Crystal & Symmetry & Functional & Result \\
\hline
zirconium vanadium oxide Zr$_{9}$VO$_{20}$ & P1, #1 & r2SCAN+U shifted to the HSE06 gap & refractive index at 589 nm (at 34° from a) 2.08; refractive index at 589 nm (at 24° from c) 2.15; refractive index at 589 nm (at 57° from a) 2.20 \\
C6H8ClCuN2 & C2/c & r2SCAN+rVV10 shifted to the HSE06 gap & refractive index at 589 nm (nearly perpendicular to the bc plane) 1.79; refractive index at 589 nm (along b) 1.96; refractive index at 589 nm (at 5° from c) 2.51 \\
strontium indium niobium oxide Sr$_{2}$InNbO$_{6}$ & C2/m, #12 & r2SCAN shifted to the HSE06 gap & refractive index at 589 nm (along b) 2.06; refractive index at 589 nm (at 20° from a) 2.07; refractive index at 589 nm (at 15° from c) 2.08 \\
magnesium selenide MgSe$_{2}$ & R-3m, #166 & r2SCAN shifted to the HSE06 gap & refractive index at 589 nm (across c) 2.01; refractive index at 589 nm (along c) 3.69 \\
BaNa$_{2}$S$_{4}$Si & I-42m, #121 & r2SCAN+rVV10 shifted to the HSE06 gap & refractive index at 589 nm (across c) 2.08; refractive index at 589 nm (along c) 2.11 \\
La3AlTe6 & Cmc21 & r2SCAN+rVV10 shifted to the HSE06 gap & refractive index at 589 nm (along a) 3.40; refractive index at 589 nm (along b) 3.37; refractive index at 589 nm (along c) 3.37 \\
CeZrGe₂O₈ & #119 & r2SCAN shifted to the HSE06 gap & refractive index at 589 nm (across c) 2.06; refractive index at 589 nm (along c) 2.09 \\
CsGeO$_{2}$RbS & C2/m, #12 & r2SCAN shifted to the HSE06 gap & refractive index at 589 nm (along b) 1.72; refractive index at 589 nm (nearly perpendicular to the bc plane) 1.79; refractive index at 589 nm (at 5° from c) 1.89 \\